[PBEsol] EuAu2Sn [Fm-3m], +1.2% biaxial strain in the (110) plane: volume = 21.9 Å³ per atom
[HSEsol] WTe2, atomically thin sheet, +3% biaxial strain in its plane: calculated smallest direct gap = 1.280 eV